AlN(0001) with three NH2 and one NH3 per four surface Al atoms, bis(acetylacetonato)dioxomolybdenum adsorbed, 1.00 nm² surface unit cell by rev-vdW-DF2//r²SCAN+rVV10 (remark: not checked against measurements; crowded by its periodic images; the polar slab has an unscreened field) → adsorption energy of the intact molecule, negative when bound -0.90 eV
the gas-phase dissociative ionization e⁻ + GeMe3(acac) → GeMe2(acac) + CH3⁺ + 2 e⁻, acac: acetylacetonato by ωB97M-V//ωB97X-D3(BJ) (remark: not checked against measurements) → thermochemical threshold at 0 K 12.26 eV
indium zinc oxide (amorphous, 1 In per 5 Zn), In atom (neighbours O at 2.09, 2.09, 2.10, 2.19 and 2.51 Å; nearest metal Zn at 3.16 Å; 4.92 Å from the defect) at an O vacancy (charge +1; the missing O was bonded to 2 In and 2 Zn; nearest metals In at 2.0 Å, Zn at 2.1 Å, In at 2.5 Å, Zn at 2.6 Å and Zn at 3.4 Å) by r2SCAN meta-GGA (remark: a learned potential made the glass; it may ionize in a larger cell; this form is never the stable one in HSE06) → s-channel spin population in the atom's projector augmented-wave sphere 0.003 electrons, p-orbital spin population in the atom's PAW sphere 0.001 electrons, net spin of d character in the atom's projector augmented-wave sphere 0.000 electrons
gas-phase dissociation GeMeCl2 → GeCl2 + CH3 by CCSD(T)//ωB97X-D3(BJ) (remark: not checked against measurements) → bond dissociation energy at 0 K 1.25 eV
SiO2 on the (001) surface of Si0.75Ge0.25 constrained in plane to the silicon lattice, Si atom (bonded to 4 O at 1.53 to 1.69 Å; 1.5 Å from the defect's centre; 4.0 Å into the amorphous SiO2 from the interface) at an O dangling bond (backed by one Si) (charge -1; 5.5 Å into the amorphous SiO2 from the interface) in a stack by HSE06 hybrid DFT (remark: one small model of the interface; the alloy is an ordered stand-in) → ground-state Si partial charge from intrinsic atomic orbitals 1.72 e
am-InGaZnO4, Ga atom (bonded to 4 O; 3.91 Å from the defect) at an O vacancy holding one H (charge -1; as H on metal; the missing O was bonded to 2 Ga and 1 Zn; nearest metals Ga at 1.9 Å, Zn at 2.1 Å, Ga at 2.7 Å, Ga at 3.1 Å and Zn at 3.4 Å) by HSE06 on r²SCAN geometries (remark: such values missed their lab check; a learned potential made the glass; it may ionize in a larger cell; metals trap two of the electrons, and in HSE06 such forms are almost never as stable as charge +1) → ⁷¹Ga quadrupolar coupling constant C_Q -12.4 MHz
decomposition of adsorbed cyclo[CH2CH2CHCHCH] to adsorbed cyclopentadiene and an adsorbed hydrogen atom on the Co/Si-terminated (100) face of CoSi by rev-vdW-DF2 (remark: this method missed its lab check) → activation energy (E_a) relative to the adsorbed reactant state 0.93 eV
monolayer WS2, etch step Cl2(g) → Cl (held as an anion, near the surface but with no covalent bond to it) + Cl (on 1 S) (Cl2 breaking its Cl-Cl bond), surface unit cell of 1.39 nm² by RPBE//r²SCAN+rVV10 (remark: not checked against measurements) → E_ads before reaction (negative = bound) 0.05 eV, reaction energy referenced to the separated reactants 1.80 eV
bare W(110), reaction [C4H10O3P]H* + MoO2Cl2 → [C4H10O3P]MoOCl2(OH)* at a full inhibitor layer of butylphosphonic acid (bound by BuPO3H2 → PC4H10O3* + ½ H2; 5.4 per nm²), 1.48 nm² cell by optB88-vdW//r²SCAN+rVV10 (remark: not checked against measurements) → transition-state energy relative to the separated reactants -0.29 eV, reaction energy with the products still adsorbed, referenced to the separated reactants -0.51 eV
amorphous In-Ga-Zn-O (In:Ga:Zn = 3:1:1), In atom (bonded to 6 O; 3.81 Å from the defect) at an O vacancy holding one H (charge -1; as H on metal; the missing O was bonded to 2 In and 2 Zn; nearest metals Ga at 1.6 Å, In at 1.6 Å, Zn at 2.1 Å, Ga at 3.2 Å and Zn at 3.4 Å) by HSE06 on r²SCAN geometries (remark: such values missed their lab check, which had only other elements; a learned potential made the glass; it may ionize in a larger cell; metals trap two of the electrons, and in HSE06 such forms are almost never as stable as charge +1) → C_Q(¹¹⁵In) 171 MHz
titanium monosilicide in Pnma, interstitial hydrogen atom (H_i), most favorable position, H surrounded by 4 Ti and 4 Si atoms, with respect to H in gaseous H2 by r²SCAN+rVV10 on rescaled r²SCAN geometries (remark: not checked against measurements) → solution energy E_sol excluding zero-point energy 0.18 eV, ZPE-corrected solution energy (ZPE from r2SCAN) 0.21 eV
reaction B2* → 2 B* on Al-terminated θ-CuAl2(001) by RPBE//rev-vdW-DF2 (remark: not checked against measurements) → ΔE of reaction with adsorbates at infinite separation 0.03 eV
ferroelectric lithium niobate, titanium atom occupying a niobium lattice site (Ti_Nb), atoms exchanged with reservoirs of the pure elements by rev-vdW-DF2 with HSE06 band edges (remark: not checked against measurements) → formation energy (E_F = E_g/2) 0.29 eV, thermodynamically stable charge state at E_F = E_VBM + E_g/2 -1 e
α-AlF3 (01-12) surface with one additional AlF3 unit on it, reaction Al* + 3 F* + 2 Ga(NMe2)3(g) → AlF(NMe2)2(g) + 2 GaF(NMe2)2(g) at the added Al atom (originally bonded to 5 F), surface unit cell of 1.92 nm² by RPBE//r²SCAN+rVV10 (remark: r2SCAN+rVV10 missed its lab check on which materials etch) → net reaction energy per atom removed 2.10 eV
monoclinic HfO2 in P21/c, Ti on Hf's site next to a vacancy of O, charge -2, spin 1, on the O site with 4 Hf at a mean 2.20 Å, about C1 symmetry, nucleus: Hf with 6 O at 2.03 to 2.26 Å, 3.41 Å from the atom with the most spin by HSE06 hybrid DFT (remark: hardly checked against measurements for such a metal; the isotropic part lacks core polarization) → smallest-magnitude principal value of the ¹⁷⁷Hf hyperfine tensor -4.55 MHz, ¹⁷⁷Hf A-tensor eigenvalue of intermediate magnitude -4.90 MHz, largest-magnitude principal value of the ¹⁷⁷Hf hyperfine tensor -5.35 MHz
F-doped Σ3 (111)[1-10] symmetric tilt grain boundary of fcc Cu, solute concentration at the boundary of 1 atom/0.66 nm² by RPBE (remark: only its sign in r2SCAN was checked against measurements) → change in ideal work of separation per segregant atom, Rice-Wang thermodynamic model, segregant remaining at its as-fractured site (negative if embrittling) -1.71 eV
dissociation of an isolated SnF4(PH3) molecule into SnF3(PH3) and F⁻ upon capture of a free electron by ωB97M-V//ωB97X-D3(BJ) (remark: not checked against measurements) → thermochemical threshold at 0 K 1.34 eV
molybdenum in Im-3m, (112)[-1-11] shear superimposed on a constant hydrostatic tensile stress of 2 GPa, other stress components relaxed, stress and strain relative to the hydrostatic state by r2SCAN meta-GGA → bond length d of the most stretched Mo–Mo pair at a shear strain of 15.8% 3.394 Å, bond length d of the most stretched Mo–Mo pair at a shear strain of 17.5% 3.424 Å, bond length d of the most stretched Mo–Mo pair at a shear strain of 19.2% 3.453 Å, bond length d of the most stretched Mo–Mo pair at a shear strain of 21% 3.484 Å
N_O in amorphous In-Ga-Zn-O (In:Ga:Zn = 1:3:2), on a threefold-coordinated O site with Ga neighbors at 1.85, 1.87 and 1.89 Å in the pristine host by HISS (remark: a learned potential made the glass; not checked against measurements, and a related check on crystals missed; a single hole may be bound too weakly; one site in one model) → (0/+1) level's depth below the conduction band minimum 1.88 eV, (−1/0) level's depth below the conduction band minimum 1.76 eV, (0/+1) level relative to the valence band maximum 1.80 eV, (−1/0) level relative to the valence band maximum 1.93 eV
dissociative electron ionisation of an isolated TeCl(NCO) molecule into Te(NCO)⁺, atomic chlorine and 2 outgoing electrons by ωB97M-V//ωB97X-D3(BJ) (remark: not checked against measurements) → thermochemical threshold at 0 K 11.27 eV
splitting of chemisorbed Si2H6 into adsorbed SiH3SiH2 and a hydrogen adatom on Si-terminated Mo3Si(110) by harmonic transition-state theory on RPBE//rev-vdW-DF2 (remark: the barrier may be too low, as DFT didn't follow the whole path) → log10 of the reaction probability per incident gas molecule at 300 °C 0.0
loss of one F atom from adsorbed Al(C2H5)F2 to the Al/Co-terminated CoAl(110) surface, leaving Al(C2H5)F* and F* by harmonic transition-state theory on rev-vdW-DF2 (remark: this method missed its lab check on barriers) → lg(k_fwd/s⁻¹) at 200 °C 6.8, lg(k_fwd/s⁻¹) at 300 °C 7.9, lg(k_fwd/s⁻¹) at 400 °C 8.7, common logarithm of the rate constant of the back reaction in s⁻¹ per site, at 300 °C and unit coverages 11.8, log10 of the reaction probability per incident gas molecule at 300 °C 0.0
chlorine interstitial defect in amorphous In-Ga-Zn oxide of metal composition In:Ga:Zn = 2:2:1, Fermi level at the conduction band edge, relative to ½Cl2 by HISS (remark: a learned potential made the glass; not checked against measurements) → std. dev. of formation energy over sites, q = -1 0.59 eV
aqueous oxidation of the Si-Si bond of SiH(GeH3)2-SiH3 (a cluster model of SiGe) by HO2⁻, 1 M etchant, +3 explicit H2O, multi-step oxidation by ωB97M-V/SMD//B3LYP-D4 (remark: this method missed its lab check) → gas-phase electronic energy component of the Gibbs free energy of activation at 25 °C -85.3 kJ/mol, continuum solvation component of the Gibbs free energy barrier at 25 °C 78.5 kJ/mol, vibrational zero-point term in the activation Gibbs energy at T = 25 °C 6.8 kJ/mol, thermal enthalpy component of the free energy barrier at 25 °C 0.0 kJ/mol, −TΔ‡S (25 °C) 55.6 kJ/mol